First-principles data

## Bi2SbTe (R-3m), (10-10) surface, 8.0 Å film
HSEsol results
remark: doubtful: it includes the strain energy of another functional's geometry
surface energy: 0.35 J/m²

## intermetallic Au$_6$Ag$_2$Zn$_3$ (C2/m), (001)-oriented surface, 10.3 Å slab
vdW-DF2 results
remark: doubtful: it includes the strain energy of another functional's geometry
surface energy: 0.30 J/m²

## intermetallic FePtNi (C2), (001)-oriented surface, 10.6 Å slab
DFT-HSE06 results
remark: doubtful: it includes the strain energy of another functional's geometry
surface energy: 1.67 J/m²

## Pd4Au5 (I4/mmm), (100) surface, 12.8 Å film
DFT (LDA) results
remark: doubtful: it includes the strain energy of another functional's geometry
surface energy: 2.12 J/m²

## intermetallic V$_4$Mo (R$\bar{3}$m), (0001)-oriented surface, 4.3 Å slab
DFT-PBEsol results
surface energy: 3.08 J/m²

## intermetallic V$_5$Cr$_4$ (I4/mmm), (110)-oriented surface, 12.3 Å slab
DFT-HSE06 results
remark: doubtful: it includes the strain energy of another functional's geometry
surface energy: 3.12 J/m²

## V2Fe (P-3m1), (10-10) surface, 14.0 Å film
DFT-PBEsol results
surface energy: 3.34 J/m²

## intermetallic TiTaMo$_3$ (Fmm2), (010)-oriented surface, 4.5 Å slab
PET-MAD-S 1.6 (machine-learned potential) results
surface energy: 2.59 J/m²

## ScAsSe (Pnma), (001) surface, 9.0 Å film
r2SCAN+D3(BJ)-ATM results
surface energy: 0.85 J/m²

## calcium arsenide CaAs$_2$ (Pnma), (001)-oriented surface, 15.5 Å slab
r2SCAN+D3(BJ)+SOC results
remark: doubtful: it includes the strain energy of another functional's geometry
surface energy: 0.93 J/m²

## intermetallic PtSn$_4$ (P4/nbm), (001)-oriented surface, 11.2 Å slab
PET-OMAD-S (machine-learned potential) results
surface energy: 0.44 J/m²

## intermetallic VPtGa (I4mm), (100)-oriented surface, 9.7 Å slab
DFT-PBEsol results
surface energy: 2.20 J/m²

## Pd6CuAl2 (Fmmm), (001) surface, 18.2 Å film
DFT-HSE06 results
remark: doubtful: it includes the strain energy of another functional's geometry
surface energy: 1.52 J/m²

## lanthanum palladium gallium germanide La$_3$PdGa$_3$Ge$_2$ (P$\bar{6}$2m), (10$\bar{1}$0)-oriented surface, 18.8 Å slab
DFT-HSE06 results
remark: doubtful: it includes the strain energy of another functional's geometry
surface energy: 0.87 J/m²

## SrPd2GaSi (P4/nmm), (100) surface, 6.4 Å film
DFT-HSE06 results
remark: doubtful: it includes the strain energy of another functional's geometry
surface energy: 0.90 J/m²

## Na$_2$CdSiSe$_4$ (I$\bar{4}$2m), (001)-oriented surface, 9.9 Å slab
DFT-PBEsol results
surface energy: 0.74 J/m²